With r2SCAN+SOC, we obtain for the (110) face of Y$_{2}$SbTe (P4/mmm) (15.3 Å film) (remark: doubtful: it includes the strain energy of another functional's geometry) a γ$_{surf}$ of 0.51 J/m^2. Calculations on the (100) face of Pd$_{8}$SnSb$_{2}$ (C2/m) (13.8 Å film) with HSE06 (remark: doubtful: it includes the strain energy of another functional's geometry) yield a γ$_{surf}$ of 1.02 J/m^2. With PET-OMAD-S (machine-learned potential), we obtain for the (110) face of NbAlC (P4/nmm) (8.9 Å film) a γ$_{surf}$ of 1.34 J/m^2. Calculations on the (010) face of MnFe$_{2}$Co$_{3}$ (Cmmm) (12.0 Å film) with PET-OMat-S (machine-learned potential) yield a γ$_{surf}$ of 2.22 J/m^2. With PBEsol, we obtain for the (11$\bar{2}$0) face of KCaSbI$_{6}$ (P312) (3.9 Å film) a γ$_{surf}$ of 0.17 J/m^2. With HSE06, we obtain for the (101) face of BaFe$_{2}$Si$_{2}$ (I4/mmm) (7.6 Å film) (remark: doubtful: it includes the strain energy of another functional's geometry) a γ$_{surf}$ of -0.46 J/m^2. Calculations on the (10$\bar{1}$0) face of Ag$_{5}$Al (P$\bar{6}$2m) (17.1 Å film) with r²SCAN yield a γ$_{surf}$ of 1.08 J/m^2. With HSE06, we obtain for the (100) face of PtPdZn$_{4}$ (C2/m) (8.1 Å film) (remark: doubtful: it includes the strain energy of another functional's geometry) a γ$_{surf}$ of 0.92 J/m^2. Calculations on the (010) face of Ga$_{3}$NPAs (Imm2) (5.5 Å film) with PBEsol yield a γ$_{surf}$ of 0.86 J/m^2. With optPBE-vdW, we obtain for the (110) face of PdAu$_{3}$In (Cmcm) (8.0 Å film) (remark: doubtful: it includes the strain energy of another functional's geometry) a γ$_{surf}$ of 1.09 J/m^2. Calculations on the (001) face of VAlF$_{5}$ (Immm) (3.8 Å film) with PBEsol+U (remark: doubtful: it includes the strain energy of another functional's geometry) yield a γ$_{surf}$ of 1.20 J/m^2. With r²SCAN, we obtain for the (10-10) surface of Zr3Co2Cu3 (P-62m) (17.0 Å film) a γ$_{surf}$ of 2.23 J/m^2. With PET-OMAD-S (machine-learned potential), we obtain for the (001) face of potassium tetraiodoaurate (P2$_{1}$/c) (20.3 Å film) a γ$_{surf}$ of 0.11 J/m^2. With PBEsol, we obtain for the (11-20) surface of Hf2ZrNbN4 (P-6m2) (6.2 Å film) a γ$_{surf}$ of 2.65 J/m^2. With r²SCAN, we obtain for the (010) surface of BaVSn2F8 (P-1) (5.5 Å film) a γ$_{surf}$ of 0.26 J/m^2. Calculations on the (010) surface of CaMgCu (P21/c) (8.5 Å film) with r²SCAN yield a γ$_{surf}$ of 0.77 J/m^2. Calculations on the (001) face of Ni$_{4}$InSn$_{6}$ (I$\bar{4}$2m) (4.7 Å film) with r²SCAN yield a γ$_{surf}$ of 0.81 J/m^2. With EAM (force field), we obtain for the (010) face of Fe$_{2}$Pt$_{3}$Al (Cmmm) (5.8 Å film) a γ$_{surf}$ of 2.15 J/m^2. Calculations on the (11$\bar{2}$0) face of RuCo$_{2}$Ni (P$\bar{6}$m2) (7.7 Å film) with SevenNet-l3i5 (machine-learned potential) yield a γ$_{surf}$ of 2.33 J/m^2. Calculations on the (10$\bar{1}$0) face of Sc$_{3}$Pd$_{2}$Ni (P$\bar{3}$m1) (3.9 Å film) with SG4 (remark: doubtful: it includes the strain energy of another functional's geometry) yield a γ$_{surf}$ of 1.59 J/m^2. With PET-OMat-S (machine-learned potential), we obtain for the (100) face of Zr$_{4}$PtGa (I422) (13.3 Å film) a γ$_{surf}$ of 1.69 J/m^2. With HSE06, we obtain for the (110) surface of Ba2AuSb (Fm-3m) (5.7 Å film) a γ$_{surf}$ of 0.44 J/m^2. Calculations on the (11$\bar{2}$0) face of LuBiO$_{3}$ (R3c) (8.8 Å film) with BEEF-vdW (remark: doubtful: it includes the strain energy of another functional's geometry) yield a γ$_{surf}$ of 0.99 J/m^2. With MACE-MPA-0 (machine-learned potential), we obtain for the (110) face of Zr$_{5}$RuFe$_{4}$ (P4/mmm) (8.9 Å film) a γ$_{surf}$ of 1.80 J/m^2.